First-principles data

Cs4TiS4 (space group #137) by r2SCAN+rVV10 => valence-band hole effective mass within the ab plane 2.4 m_0, m_h* (∥ c) 1.9 m_0
HfTe4Cl6 (space group #2) by r2SCAN+rVV10 => m*_h (11° off [01−1]) 1.3 m_0, hole effective mass at 15° from the a* axis 3.2 m_0, m*_h (23° off [011]) 9.3 m_0
La3SbO7 (space group #63) by r²SCAN => hole effective mass along the b axis 1.1 m_0, hole eff. mass (a direction) 2.9 m_0, m_h* (∥ c) 5.5 m_0
BaCa2SnBr8 (space group P2/m) by r2SCAN+rVV10 => m*_h (14° off [10−1]) 0.64 m_0, hole effective mass along the b axis 2.5 m_0, m*_h (16° off [101]) 2.5 m_0
MnO2 (space group #166) by r2SCAN+U+rVV10 => valence-band hole effective mass within the ab plane 2.3 m_0, m_h* (∥ c) 4.1 m_0
Sr2AcBiO6 (space group P21/c) by r²SCAN => hole mass 5° off the ab-plane normal 0.93 m_0, hole effective mass m_h* at 5° from [100] 3.8 m_0, hole effective mass along the b axis 3.9 m_0
Pb2FePaO8 (space group #65) by r²SCAN => hole eff. mass (a direction) 2.0 m_0, m_h* (∥ c) 2.3 m_0, hole effective mass along the b axis 9.7 m_0
C4H4N6 (space group Fdd2) by r2SCAN+rVV10 => m_h* (∥ c) 3.7 m_0, hole eff. mass (a direction) 7.3 m_0, hole effective mass along the b axis 28 m_0
Cs2P3 (space group #69) by r2SCAN+rVV10 => hole effective mass along the b axis 0.58 m_0, m_h* (∥ c) 1.0 m_0, hole eff. mass (a direction) 2.1 m_0
SrCoCmO4 (space group #107) by r2SCAN+U => valence-band hole effective mass within the ab plane 3.1 m_0, m_h* (∥ c) 3.7 m_0
Li2Sr2Al(PO4)3 (space group #14) by r²SCAN => hole effective mass m_h* at 2° from [100] 9.0 m_0, hole mass 2° off the ab-plane normal 12 m_0
SrFeF5 (space group #71) by r2SCAN+U => m_h* (∥ c) 0.90 m_0, hole eff. mass (a direction) 15 m_0, hole effective mass along the b axis 21 m_0
Rb3Ac2NpS6 (space group #12) by r2SCAN+rVV10 => hole effective mass m_h* at 4° from [100] 20 m_0, hole effective mass along the b axis 32 m_0
Rb2MnBr5 (space group #107) by r2SCAN+U+rVV10 => valence-band hole effective mass within the ab plane 1.8 m_0, m_h* (∥ c) 1.5 m_0
ZnTeO4 (space group #15) by r²SCAN => hole effective mass m_h* at 6° from [100] 1.4 m_0, hole mass 6° off the ab-plane normal 16 m_0, hole effective mass along the b axis 16 m_0
CsTl2CaCl5 (space group Immm) by r2SCAN+rVV10 => m_h* (∥ c) 0.42 m_0, hole eff. mass (a direction) 2.6 m_0, hole effective mass along the b axis 2.7 m_0
KBe2CrF8 (space group #148) by r2SCAN+U => valence-band hole effective mass within the ab plane 46 m_0
Na(BF4)2 (space group #12) by r2SCAN+rVV10 => hole effective mass along the b axis 2.8 m_0, hole effective mass m_h* at 2° from [100] 27 m_0
hydrohalite (NaCl·2H2O) by r2SCAN+rVV10 => hole effective mass along [101] 14 m_0, hole effective mass along the b axis 15 m_0, m*_h (2° off [10−1]) 31 m_0
CrUMoO6 (space group #163) by r2SCAN+U => valence-band hole effective mass within the ab plane 5.0 m_0, m_h* (∥ c) 2.6 m_0
LiCeI3 (space group P21/m) by r2SCAN+U => hole effective mass m_h* at 7° from [100] 2.0 m_0, hole effective mass along the b axis 2.5 m_0, hole mass 7° off the ab-plane normal 8.4 m_0
La6N3S4Cl (space group #62) by r²SCAN => hole effective mass along the b axis 2.0 m_0, m_h* (∥ c) 7.2 m_0, hole eff. mass (a direction) 21 m_0
NaTlCdCl6 (space group #163) by r2SCAN+rVV10 => valence-band hole effective mass within the ab plane 11 m_0, m_h* (∥ c) 8.4 m_0
HgSb2Se2Cl2 (space group C2/m) by r2SCAN+rVV10 => hole mass 16° off the ab-plane normal 0.20 m_0, hole effective mass along the b axis 0.62 m_0, hole effective mass m_h* at 16° from [100] 0.89 m_0